| crystal | case | functional | remark | result |
|---|---|---|---|---|
| pristine Cu(100) | ordered monolayer of the phosphonic acid C2H7O3P (R-PO(OH)2 → RPO3H* + ½ H2, R = ethyl) | BEEF-vdW on rev-vdW-DF2 geometries | not checked against measurements; a small difference, which magnifies errors; at one density or more, a proton has passed between the heads, so the equation gives their average form | ΔE per added molecule (4.51 → 5.26 molecules/nm², ΔE < 0 favorable) -0.8 eV |
| bare RuO2(110) | ordered monolayer of the alcohol C4H10O (R-OH → RO* + H*, R = butyl, H* on a surface anion) | rev-vdW-DF2 | not checked against measurements; r2SCAN+rVV10's magnetism here may be an artefact; a small difference, which magnifies errors; at one density or more, without spin, though the layer may be magnetic | ΔE per added molecule (2.55 → 3.40 molecules/nm², ΔE < 0 favorable) -1.1 eV |
| pristine Ru(10-10) | ordered monolayer of the phosphonic acid C4H11O3P (R-PO(OH)2 → RPO3H* + ½ H2, R = butyl) | optB88-vdW on rev-vdW-DF2 geometries | not checked against measurements; a small difference, which magnifies errors | ΔE per added molecule (3.49 → 4.36 molecules/nm², ΔE < 0 favorable) -3.2 eV |
| pristine Ag(111) | ordered monolayer of the phosphonic acid C11H25O4P (R-PO(OH)2 → RPO3H* + ½ H2, R = 11-hydroxyundecyl) | rev-vdW-DF2 | not checked against measurements; a small difference, which magnifies errors | ΔE per added molecule (3.47 → 3.97 molecules/nm², ΔE < 0 favorable) -2.4 eV; ΔE per added molecule (3.97 → 4.63 molecules/nm², ΔE < 0 favorable) -1.7 eV |
| (-111) face of bare monoclinic ZrO$_{2}$ | ordered monolayer of the carboxylic acid C7HF5O2 (R-COOH → RCOO* + H*, R = pentafluorophenyl, H* on a surface anion) | optB88-vdW on rev-vdW-DF2 geometries | not checked against measurements; a small difference, which magnifies errors | ΔE per added molecule (2.25 → 3.38 molecules/nm², ΔE < 0 favorable) -2.8 eV |
| pristine Au(111) | ordered monolayer of the alcohol C8H18O (R-OH → RO* + ½ H2, R = octyl) | rev-vdW-DF2 | not checked against measurements; without the herringbone reconstruction; a small difference, which magnifies errors | ΔE per added molecule (3.92 → 4.58 molecules/nm², ΔE < 0 favorable) -0.2 eV; ΔE per added molecule (4.58 → 5.49 molecules/nm², ΔE < 0 favorable) 0.3 eV |
| pristine Pt(111) | ordered monolayer of the phosphonic acid C4H11O3P (R-PO(OH)2 → RPO3H* + ½ H2, R = butyl) | optB88-vdW on rev-vdW-DF2 geometries | not checked against measurements; a small difference, which magnifies errors; at one density or more, includes a rearrangement of the surface | ΔE per added molecule (4.28 → 5.00 molecules/nm², ΔE < 0 favorable) -1.6 eV |
| uncovered (110) surface of TiO$_{2}$ with the rutile structure | ordered monolayer of the amine C6H7N (R-NH2 → RNH2*, R = phenyl) | BEEF-vdW on rev-vdW-DF2 geometries | not checked against measurements; sensitive to the slab's thickness; a small difference, which magnifies errors; at one density or more, not every molecule is bonded to the surface | ΔE per added molecule (3.49 → 5.23 molecules/nm², ΔE < 0 favorable) -0.5 eV |
| pristine Ti(0001) | ordered monolayer of the amine C4H11N (R-NH2 → RNH2*, R = butyl) | optB88-vdW on rev-vdW-DF2 geometries | not checked against measurements; r2SCAN+rVV10's magnetism here may be an artefact; a small difference, which magnifies errors; at one density or more, without spin, though the layer may be magnetic | ΔE per added molecule (3.85 → 4.49 molecules/nm², ΔE < 0 favorable) -1.3 eV; ΔE per added molecule (4.49 → 5.39 molecules/nm², ΔE < 0 favorable) -0.9 eV |
| bare AlN(10-10) | ordered monolayer of the phosphonic acid C12H11O3P (R-PO(OH)2 → RPO3H* + H*, R = biphenyl-4-yl, H* on a surface anion) | rev-vdW-DF2 | not checked against measurements; a small difference, which magnifies errors; at one density or more, protons moved, so the layer isn't quite the equation's product | ΔE per added molecule (2.59 → 3.24 molecules/nm², ΔE < 0 favorable) -8.0 eV |
| pristine Ni(111) | ordered monolayer of the amine C10H6F17N (R-NH2 → RNH2*, R = 1H,1H,2H,2H-perfluorodecyl) | rev-vdW-DF2 | not checked against measurements; a small difference, which magnifies errors | ΔE per added molecule (2.40 → 2.75 molecules/nm², ΔE < 0 favorable) -1.1 eV; ΔE per added molecule (2.75 → 3.21 molecules/nm², ΔE < 0 favorable) -1.3 eV |
| bare WC(0001), ending in W | ordered monolayer of the carboxylic acid C13H26O2 (R-COOH → RCOO* + ½ H2, R = dodecyl) | optB88-vdW on rev-vdW-DF2 geometries | not checked against measurements; a small difference, which magnifies errors; at one density or more, a carboxylate has bent over, and binds through its carbon too | ΔE per added molecule (3.90 → 4.55 molecules/nm², ΔE < 0 favorable) -3.8 eV; ΔE per added molecule (4.55 → 5.47 molecules/nm², ΔE < 0 favorable) -4.4 eV |
| (001) face of bare monoclinic HfO$_{2}$ | ordered monolayer of the carboxylic acid C7H5F9O2 (R-COOH → RCOO* + H*, R = 1H,1H,2H,2H-perfluorohexyl, H* on a surface anion) | r2SCAN+rVV10 on rev-vdW-DF2 geometries | not checked against measurements; the surface may rebuild to a lower form; a small difference, which magnifies errors; at one density or more, includes a rearrangement of the surface | ΔE per added molecule (1.90 → 2.53 molecules/nm², ΔE < 0 favorable) -2.9 eV; ΔE per added molecule (2.53 → 3.79 molecules/nm², ΔE < 0 favorable) -2.6 eV |
| adsorbate-free GaN(10-10) | ordered monolayer of C6H6O (R-OH → RO* + H*, R = phenyl, H* on a surface anion) | r2SCAN+rVV10 on rev-vdW-DF2 geometries | not checked against measurements; a small difference, which magnifies errors | ΔE per added molecule (2.43 → 3.04 molecules/nm², ΔE < 0 favorable) -3.6 eV; ΔE per added molecule (3.04 → 4.06 molecules/nm², ΔE < 0 favorable) -2.2 eV |
| adsorbate-free α-Al$_{2}$O$_{3}$(1-102) | ordered monolayer of the alcohol C4H10O (R-OH → RO* + H*, R = butyl, H* on a surface anion) | optB88-vdW on rev-vdW-DF2 geometries | not checked against measurements; a small difference, which magnifies errors; at one density or more, protons moved, so the layer isn't quite the equation's product | ΔE per added molecule (2.74 → 4.11 molecules/nm², ΔE < 0 favorable) -2.2 eV |
| bare Al(111) | ordered monolayer of the phosphonic acid C6H7O3P (R-PO(OH)2 → RPO3H* + ½ H2, R = phenyl) | r2SCAN+rVV10 on rev-vdW-DF2 geometries | not checked against measurements; a thicker slab binds a little more weakly; a small difference, which magnifies errors | ΔE per added molecule (3.63 → 4.15 molecules/nm², ΔE < 0 favorable) -2.7 eV; ΔE per added molecule (4.15 → 4.84 molecules/nm², ΔE < 0 favorable) -2.8 eV |